Computed values

crystal	space group	case	method	remark	result
a-In–Ga–Zn–O with cation ratio In:Ga:Zn = 2:1:1	-	O atom (bonded to 2 In and 1 Ga; 2.78 Å from the defect) at interstitial H (charge +1; as a hydroxyl; nearest metals Ga at 2.3 Å, Zn at 2.5 Å, In at 2.7 Å, Ga at 2.7 Å and Zn at 2.8 Å)	DFT (r2SCAN)	such values missed their lab check; a learned potential made the glass	¹⁷O quadrupole coupling C_Q (eQV_zz/h) 5.37 MHz; quadrupolar asymmetry 0.38
Hf2Hg	#139	crystal structure from r2SCAN	PBEsol + Boltzmann transport with a constant mean free path	not checked against measurements; the lattice has imaginary phonons at 295 K in one or more functionals	transverse ordinary magnetoresistance Δρ/ρ_0 (three-axis mean, B × mean free path = 100 T·nm) 0.68 %; transverse ordinary magnetoresistance Δρ/ρ_0 (three-axis mean, B × mean free path = 1000 T·nm) 28 %; orbital contribution to the longitudinal magnetoresistance at Bλ = 100 T nm, averaged over x, y and z 0.25 %; orbital contribution to the longitudinal magnetoresistance at Bλ = 1000 T nm, averaged over x, y and z 8.6 %
pristine m-HfO2(-111) surface	-	band of the symmetric Si-C stretch of CH3 bonded to Si (one mode per cell) at the reacting site after the step SiMe3(NMe2) → SiMe3* + NMe2*, lateral cell size 1.3 nm²	DFT (PBEsol)	not checked against measurements; the product may have lower forms	IR intensity per cell with the field normal to the surface 0.3 km/mol
Br-loss channel forming SiFI⁻ in DEA to gaseous SiFBrI	-	-	PBE0-D3(BJ)//ωB97X-D3(BJ)	not checked against measurements	thermochemical threshold E_th(0 K) 1.06 eV
the gas-phase dissociative electron attachment e⁻ + AlMe2(NH2) → AlMe(NH2)⁻ + CH3	-	-	CCSD(T)//ωB97X-D3(BJ)	not checked against measurements	thermochemical threshold E_th(0 K) 2.57 eV
BaMg2Pb2	#129	crystal structure from r2SCAN	LAK	-	ρ₀λ product along a (constant mean free path approximation) 20.8 ×10⁻¹⁶ Ω m²; c-axis ρ₀λ figure of merit in the constant-mean-free-path approximation 314 ×10⁻¹⁶ Ω m²; resistivity-mean free path product ρλ in the constant-λ approximation (from the orientationally averaged conductivity) 30.2 ×10⁻¹⁶ Ω m²
gas-phase ion-pair formation e⁻ + MgCl(NEt2) → MgCl⁻ + NEt2⁺ (rearranged) + e⁻	-	-	r2SCAN-D4//ωB97X-D3(BJ)	not checked against measurements	thermochemical threshold E_th(0 K) 6.63 eV
cassiterite (O2Sn)	-	boron on the tin site (BSn), net charge -1, off-centre B in the optimised geometry, akin to an interstitial with an adjacent vacancy	DFT (PBEsol)	-	on-site IFC of B (softest axis) 11.5 eV/Å²; intermediate principal value of the onsite force-constant tensor Φ_ii of the boron atom 38.0 eV/Å²; on-site force constant of B along the stiffest direction 38.2 eV/Å²
the gas-phase dissociative electron attachment e⁻ + 4-FC6H4NH2 → C6H4F (SMILES Fc1cc[c]cc1) + NH2⁻	-	parent molecule: 4-fluoroaniline	B2GP-PLYP-D3(BJ)//ωB97X-D3(BJ)	not checked against measurements	thermochemical threshold E_th(0 K) 3.76 eV
Mo-doped stepped Ir(211) (one dopant atom on the Ir site 4.6 Å below the surface)	-	-	r2SCAN+rVV10 on rescaled rev-vdW-DF2 geometries	the same calculation in rev-vdW-DF2 missed its lab check on pure metals	substitution energy of Mo for Ir relative to bulk Mo and bulk Ir -1.14 eV
amorphous Si3N4 with 4.3 NH2 and 4.3 NH per nm²	-	etch step (*N)3SiF + HF(g) → (*N)2SiF2 + *NH (HF breaking the Si-N back bond), at the Si that starts bonded to F at 1.61, N at 1.74, N at 1.74 and N at 1.75 Å, whose 1.75 Å bond breaks, 1.16 nm² cell	RPBE//r2SCAN+rVV10	not checked against measurements; one patch of a glass that a learned potential made; one site of one small amorphous model; the surface is metastable, as it has a lower form	adsorption energy E_ads before reaction (negative = exothermic) -0.28 eV; relative energy of the product at the best site found (separated reactants as zero) -0.58 eV
reaction Ru(PhEt)(chd)(g) + 16 O3(g) → Ru(s) + C6H6(g) + 8 CO2(g) + 6 H2(g) + 16 O2(g)	-	PhEt: ethylbenzene, chd: 1,3-cyclohexadiene	ωB97M-V with measured sublimation enthalpies	this method missed its lab check	Δ_rH(298 K) -63.65 eV
GeH(SiH3)F-SiH3 + HO2⁻ reaction in aqueous solution (Ge–Si bond oxidation, SiGe cluster model)	-	with 3 more explicit water molecules and 1 mol dm⁻³ etchant, oxidation in more than one step, not the most favourable route found	ωB97M-V/SMD//B3LYP-D4	this method missed its lab check; ωB97M-V's barriers for Ge and SiGe are far above those from measured etch rates	ΔG‡ at 25 °C (maximum rise in G from the reactants or any prior minimum) 41.3 kJ/mol
aqueous cleavage of the Si-O bond of Si(CH(CH3)2)(OH)2-OSiH3 (a cluster model of a low-k film or a silane's monolayer) by water (helped by H3PO4)	-	1 M etchant, 3 more waters treated explicitly, associative channel	r2SCAN-D4/SMD//B3LYP-D4	this method missed its lab check	ΔG_RC relative to isolated reactants (T = 25 °C) 6.3 kJ/mol; ΔG at 25 °C from the separated reactants to the first transition state (Si–O bond formation with hydrogen transfer) 91.4 kJ/mol; free energy ΔG of the reaction intermediate referenced to infinitely separated reactants (adduct, 25 °C) 92.4 kJ/mol; Gibbs energy ΔG of the post-reactive complex relative to the reactants at infinite separation (25 °C) 33.5 kJ/mol
HCl on fluorinated r-GeO2(110) with terminal and bridging F densities of 5.6 and 5.6 nm⁻²	-	intact molecule, surface coverage 0.93 nm^-2	r2SCAN+rVV10	-	sum of the net atomic Bader charges over the adsorbate 0.02 e; adsorbate-induced shift of the vacuum level 0.17 eV
borophosphosilicate glass with three B and two P to 14 Si (modelled as Si28B6P4O75)	-	reaction P-O + HF → P-F + H-O of one molecule with one P-O bond, at one 1.57 Å bond picked for a low transition state and for a low product, with the attacked P bonded to 4 O, and the leaving O to 1 P and 1 Si at an angle of 151° to the bond	r2SCAN on r2SCAN+rVV10 geometries	not checked against measurements; the glass is a bond-switching model	pre-reactive complex energy relative to the separated reactants (free molecule and empty glass) -0.56 eV
organosilicate glass (SiCOH) with CH3/Si = 1/3 (Si30C10O55H30 model)	-	one Cl2 molecule	transition-state theory on PBE0-D3(BJ) on r2SCAN+rVV10 geometries	not checked against measurements; the glass is a bond-switching model; may hold only below about 10^4 Pa; uncertain by an order of magnitude or more; a real film may be far more permeable; in some cells a lower path may be missing, or the top is approximate, as no saddle converged	log10 P (P in mol m⁻¹ s⁻¹ Pa⁻¹, dilute gas, 25 °C, median of 5 cells) -24.6
monoclinic P21/c ZrO2 with 3.12% cation-site Ba doping and 1.56% of O sites vacant for charge compensation	-	in-plane cell vectors of the polar phase's (001) plane scaled by -3% biaxial strain, own orientation of lowest energy, one special quasi-random Zr31BaO63 cell	r2SCAN+rVV10	not checked against measurements	average clamped static dielectric constant 18.9; static permittivity normal to the film at fixed strain, with its long axis along the film's normal and its twofold axis in the film's plane 16.8; orientationally averaged ε_∞ 4.92; minimum principal value of the static relative permittivity tensor at fixed strain 16.4; intermediate principal value of the clamped static dielectric tensor 19.8; highest principal component of the static clamped-strain permittivity 20.6
gaseous GaMe3	-	name: trimethylgallium (TMGa)	binary-encounter-Bethe (BEB) theory on Hartree-Fock orbitals with an ωB97M-V threshold	not checked against measurements	Maxwellian EII rate coefficient at kT_e = 2 eV 3.4e-16 m³/s; Maxwellian EII rate coefficient at kT_e = 3 eV 2.6e-15 m³/s; Maxwellian EII rate coefficient at kT_e = 5 eV 1.7e-14 m³/s; Maxwellian EII rate coefficient at kT_e = 10 eV 8.6e-14 m³/s
the gas-phase dissociative electron attachment e⁻ + BMe(NMe2)2 → BMe(NMe2) + NMe2⁻	-	-	B2GP-PLYP-D3(BJ)//ωB97X-D3(BJ)	not checked against measurements	thermochemical threshold E_th(0 K) 4.13 eV
polar orthorhombic (Pca21) HfO2 with Ta on 3.12% of the cation sites and N on 1.56% of the anion sites	-	stress-free, one quasi-random Hf31TaO63N cell	r2SCAN+rVV10	-	cell volume divided by the number of cation sites 33.05 Å³; ⟨δ_polar⟩ of the anions from fluorite sites 0.285 Å
gas-phase reaction CoI2 → CoI + I	-	-	rev-vdW-DF2//PBE0-D3(BJ)	not checked against measurements; spin-orbit coupling is treated only roughly	heat of reaction, ΔH, at 298 K 281.1 kJ/mol
Rh at an Ru site in a-Ru46W28N26	-	averaged over sites	DFT (r2SCAN)	not checked against measurements; a learned potential made the glass; only 2 sites gave a value; sites were chosen for an easy hop of the host's atom	impurity–vacancy binding energy with a neighboring V_Ru (positive values mean attraction) 0.10 eV
an adlayer of CHC on Mo(321)	-	1.11 nm² cell	RPBE//rev-vdW-DF2	-	mean formation energy per adsorbate at 9.0 per nm², against CH4(g) and H2(g) 2.67 eV; mean formation energy per adsorbate at 10.8 per nm², against CH4(g) and H2(g) 3.06 eV